Within LAK on r2SCAN geometries, an O atom (neighbours Ga at 1.85 Å (which has 4 O), Ga at 1.88 Å (4 O), In at 2.12 Å (6 O); 2.48 Å from the defect) at an O vacancy (charge +1; the missing O was bonded to 1 In and 2 Ga; nearest metals In at 2.0 Å, Ga at 2.0 Å, Ga at 3.1 Å, Ga at 3.1 Å and Ga at 3.5 Å) in amorphous In-Ga oxide (In:Ga = 1:5) (remark: a learned potential made the glass; this form is never the stable one in HSE06) is found to have a s contribution to the local spin moment in the PAW sphere of 0.005 electrons and a p contribution to the atom's net spin in its projector augmented-wave (PAW) sphere of 0.047 electrons. Within DD-r2SCAN, Te substituting for O in monoclinic HfO2 (O site with 3 Hf ligands, mean bond length 2.08 Å, net spin moment 1 μB when the charge is +1 and 0 μB when it is 0) (remark: it has rearranged away from the named sites; one charge is never the lowest (negative U); the host also self-traps holes; such values missed their lab check) is found to have a vertical photoluminescence energy for hole capture at charge 0 of 2.09 eV and a vertical valence-band-to-defect transition energy, initial charge +1 of 4.25 eV. Within PBE0-D3(BJ), the gas-phase reaction RuI2 → RuI + I (remark: spin-orbit coupling is treated only roughly) is found to have a Ru-I bond distance to the departing ligand in the reactant complex of 2.556 Å, a cumulative Wiberg-Mayer bond order of the leaving ligand to the remaining fragment of 0.89, a relaxed force constant of the dissociating bond of 172 N/m, a QTAIM charge of the leaving ligand in the reactant of -0.37 e and an electronic dissociation energy to unrelaxed fragments of 304 kJ mol⁻¹. Within transition-state theory on r2SCAN+rVV10, the reaction N-H* + SiH3Me → N-SiH2Me* + H2 (SiH3Me = methylsilane) on a-Si3N4 with 4.3 NH2/nm² and 4.3 NH/nm² (surface cell area 1.16 nm², p = 10 Pa) (remark: this method missed its lab check on sticking probabilities; its edge-sharing tetrahedra may be unusually reactive; one patch of a glass that a learned potential made; the slab has a lower form) is found to have a log10(r_net / s⁻¹) per site at 150 °C, competing reactions neglected of -12.5, a log10(r_net / s⁻¹) per site at 250 °C, competing reactions neglected of -10.3, a log10(r_net / s⁻¹) per site at 350 °C, competing reactions neglected of -8.8 and a log10(r_net / s⁻¹) per site at 450 °C, competing reactions neglected of -7.6. Within r²SCAN, a defect pair of C substituting for O and C substituting for O in alpha-quartz SiO2 (charge 0, atom: C with 1 C at 1.39 Å and 2 Si at 1.86 to 1.89 Å, part of the defect) is found to have a ground-state q_Bader(C) of -1.42 e. Zr substituting for Ga in β-Ga2O3 (space group C2/m, no. 12) (charge state +1, on the octahedral gallium site) was studied in r²SCAN, where its on-site spring constant k_min of zirconium in the most compliant direction equals 18.8 eV/Å², its intermediate principal value of the onsite force-constant tensor Φ_ii of the zirconium atom equals 24.6 eV/Å² and its maximum principal value of the onsite force-constant tensor Φ_ii of the zirconium atom equals 29.1 eV/Å². the gas-phase reaction MoOI2 → MoOI + I was studied in RPBE//PBE0-D3(BJ) (remark: not checked against measurements), where its ΔH_r(T = 298 K) equals 285.7 kJ mol⁻¹. The reaction O-H* + Ru(EtCp)(NC4H4) → O-Ru(EtCp)* + pyrrole (Ru(EtCp)(NC4H4) = (ethylcyclopentadienyl)(pyrrolyl)ruthenium) on amorphous Ta2O5 with 4.7 OH per nm² (1.27 nm² cell, gas at 10 Pa) was studied in transition-state theory on ωB97M-V//r2SCAN+rVV10 (remark: r2SCAN+rVV10 missed its lab check on sticking probabilities; a lower path may exist; one patch of a glass that a learned potential made; the slab has a lower form), where its log10(r_net / s⁻¹) per site at 150 °C, competing reactions neglected equals -6.6, its log10(r_net / s⁻¹) per site at 250 °C, competing reactions neglected equals -2.0, its log10(r_net / s⁻¹) per site at 350 °C, competing reactions neglected equals 0.9 and its log10(r_net / s⁻¹) per site at 450 °C, competing reactions neglected equals 1.8.